We ran rev-vdW-DF2 on Cu(acac) adsorbed on Al-terminated θ-CuAl2(001) (acac: acetylacetonate) (remark: the surface itself rearranges) and found that its minimum adsorbate–surface Cu–Al distance is 2.39 angstrom, its minimum adsorbate–surface O–Al distance is 1.84 angstrom, its minimum adsorbate–surface C–Al distance is 2.08 angstrom, its maximum C–C bond distance in the adsorbate is 1.52 angstrom, its internal Cu-O bond length of the adsorbate is 2.06 angstrom and its maximum C-O bond length within the adsorbate is 1.52 angstrom.